{"formula": "Ti3Rh4Ni", "sg": "No. 123", "xc": "MS1", "remark": "doubtful: it includes the strain energy of another functional's geometry", "ΔHf [eV atom⁻¹]": -0.7}
{"formula": "Cs3SF", "sg": "No. 221", "xc": "DFT (r2SCAN)", "harmonic mean of the directional hole effective masses [m0]": 0.956, "median optical transition energy [eV]": 6.863}
{"formula": "TiSn3Se8", "case": "two-dimensional structure, ΔL/L0 = +1.5% along the in-plane direction orthogonal to a shortest lattice vector, other dimensions clamped", "xc": "DFT-PBEsol", "density of states within about 0.2 eV of the Fermi energy [states/eV per atom]": 0.173, "strain energy per atom [meV per atom]": 1.633, "σ2D (uniaxial, tensile positive) [N/m]": 0.841}
{"formula": "IrRu8", "sg": "No. 139", "xc": "DFT-PBEsol", "V/N [Å3/atom]": 13}
{"formula": "L12 Fe3Ge", "case": "+1% [001] uniaxial strain", "xc": "MACE-MPA-0 (machine-learned potential)", "strain energy per atom [meV per atom]": 0.323, "uniaxial stress (+ tensile, − compressive) [GPa]": 0.856}
{"formula": "ordered Li2Sn0.5Si0.5S3", "sg": "No. 8", "xc": "DFT-PBEsol", "V/N [Å3/atom]": 20}
{"formula": "ScB3N4", "sg": "No. 215", "case": "P-42m configuration", "xc": "OFR2", "onset energy of strong light absorption (abs. coeff. 10/μm) [eV]": 3.729, "optical reflectance for 589 nm light [%]": 20.49, "n at 589 nm": 2.654, "extinction coefficient κ (λ = 589 nm)": 0.000, "n at 193 nm": 2.466}
{"formula": "YSc2In2N5", "sg": "No. 160", "xc": "DFT (r2SCAN)", "harmonic mean of the directional hole effective masses [m0]": 0.432}